Calculated properties

According to DD-r2SCAN + one-dimensional multiphonon theory with HSE06 coupling, a hydrogen interstitial defect paired with a nitrogen interstitial defect (H_i–N_i) in baddeleyite-type HfO2 (total magnetization (μB): 0 for q = +2, 1 for q = +1, metastable minimum for q = +2) (remark: a lower electronic state was found; one charge is never the lowest (negative U); one vibration describes it poorly; from an extrapolated curve; other routes probably dominate; such values missed their lab check badly, and real capture can be far faster) has a direct multiphonon electron capture cross-section at room temperature, charge state +2 of 2.2e-15 cm².